GGA-PBEsol predicts that the (10-10) facet of SrSiV2O8 (space group P-3) (slab thickness = 9.2 Å) has an electron affinity of 5.63 eV. GGA-PBEsol predicts that the (100) facet of CsCaMnCl6 (space group C2) (slab thickness = 3.5 Å) has an electron affinity of 5.44 eV. LDA predicts that the (11-20) facet of In5NP4 (space group R3m) (slab thickness = 4.0 Å) has an electron affinity of 4.03 eV. mBEEF gives a 2D slab of gallium monoselenide (GaSe) an electron affinity of 3.90 eV. PBEsol+D3 gives the (010) surface of RbSnCl3 (space group Amm2) (7.6 Å film) (remark: doubtful: the cells may differ in a second way, such as a distortion that only some of them made, so their differences needn't come from the stated change) an electron affinity of 2.92 eV. GGA-PBEsol predicts that the (11-20) facet of CdHg3Te4 (space group R3m) (slab thickness = 4.6 Å) has an electron affinity of 3.63 eV. r²SCAN+SOC predicts that the (010) surface of Ga2PAs (space group P21/m) (13.7 Å film) has an electron affinity of 4.30 eV. vdW-DF2 predicts that the (110) facet of Pb4GeTe5 (space group I4) (slab thickness = 14.2 Å) has an electron affinity of 3.74 eV. HISS predicts that the (100) facet of CaMgSb2 (space group Pmmn) (slab thickness = 4.4 Å) has an electron affinity of 3.71 eV. GGA-PBEsol gives the (110) facet of Ag3TeSe4 (space group Pmn2_1) (slab thickness = 11.0 Å) an electron affinity of 4.98 eV. HSE gives the (010) facet of lead hafnium oxide (PbHfO3) (space group P2_1/m) (slab thickness = 8.6 Å) an electron affinity of 1.86 eV. HSE predicts that the (100) facet of Cd4SSe2Te (space group I-42m) (slab thickness = 6.1 Å) has an electron affinity of 3.48 eV. revTPSS gives the (11-20) facet of Na4HgP2 (space group R-3m) (slab thickness = 9.9 Å) an electron affinity of 2.49 eV. GGA-PBEsol gives the (001) facet of α-spodumene (LiAlSi2O6) (slab thickness = 7.4 Å) an electron affinity of 3.19 eV. HISS predicts that the (010) facet of SrMgZn2F8 (space group Cmmm) (slab thickness = 10.6 Å) has an electron affinity of 2.16 eV. LDA predicts that the (010) surface of GaAl3N2P2 (space group Cm) (6.9 Å film) has an electron affinity of 3.86 eV. LDA+U gives a 2D slab of manganese(II) fluorosulfate (MnS2O6F2) (space group P-3) (1 ML) an electron affinity of 2.27 eV. r²SCAN predicts that the (11-20) facet of Cd2SnS2Se (space group P3m1) (slab thickness = 4.0 Å) has an electron affinity of 3.29 eV. GGA-PBEsol predicts that the (100) facet of IrSbS (space group Pca2_1) (slab thickness = 6.0 Å) has an electron affinity of 4.52 eV. r²SCAN+rVV10 gives the (001) facet of γ-manganese(IV) oxide (space group C2/m) (slab thickness = 15.0 Å) (remark: not the ground state) an electron affinity of 7.03 eV. In experiments on MnO2 (β, P42/mnm), the electron affinity is 5.29 eV (pyrolytic, n-type, high vacuum after heat treatment). HISS predicts that the (010) facet of strontium orthogermanate (Sr2GeO4) (space group Fddd) (slab thickness = 10.4 Å) has an electron affinity of 1.87 eV. HISS gives the (010) facet of orthorhombic BaCu2Se2 (slab thickness = 8.3 Å) an electron affinity of 2.40 eV. GGA-PBEsol gives the (100) surface of AgZnVO4 (space group I-4) (5.1 Å film) an electron affinity of 4.59 eV. rVV10 gives a sheet of InTaOBr4 (space group C2) (4 layers) an electron affinity of 5.24 eV.